Simulation summary

BEEF-vdW run on (11-20) Ga2Al2N3P surface [R3m, #160], slab thickness = 8.2 Å (remark: doubtful: it includes the strain energy of another functional's geometry) finished: surface energy = 0.88 J/m²
PET-OMat-S (machine-learned potential) run on Na2NbVS4 [P-6m2, #187], neutral point defect Vac_S (6-fold site), 32-site supercell, all Δμ = 0 relative to the elemental phases finished: formation energy = 3.87 eV
r²SCAN run on Pd2Bi [Cmc21], (010) surface, 18.2 Å film finished: density of states within about 0.2 eV of the Fermi level = 0.403 states/eV per atom
mBEEF run on Mo2SSeTe2 [C2/m, #12] finished: hole mass (harmonic mean over directions) = 1.256 m_e
SCAN run on SrBi2HfS6 [R3, #146] (remark: doubtful: it includes the strain energy of another functional's geometry) finished: formation energy = -1.16 eV per atom
r²SCAN run on KHBr2 [I4/mcm, #140], point defect Se_Br, substitution level 1/16 finished: substitution energy = 2.35 eV
HSE run on (010) BaSiTe3 surface [P-1, #2], slab thickness = 7.7 Å finished: surface energy = 0.19 J/m²
GGA-PBEsol run on Cr2O3 (chromium(III) oxide), (010) film, approximately 8 Å thick (remark: not the ground state) finished: net magnetic moment = 1.20 μB per atom
GGA-PBEsol run on CoIn [P6/mmm, #191], point defect Ga_In (site 2 of 2), substitution level 1/18 finished: substitution energy = -0.40 eV
PBEsol+SOC run on (110) TiMnRuAl surface [F-43m, #216], slab thickness = 4.2 Å (remark: doubtful) finished: surface energy = 2.31 J/m²
r²SCAN run on (100) LaPdZnGa2 surface [I-4m2, #119], slab thickness = 4.3 Å finished: work function = 3.95 eV
r²SCAN+SOC run on SrRhAl4Si2 [P4/mmm, #123], point defect Hg_Al, substitution level 1/16 finished: substitution energy = 0.98 eV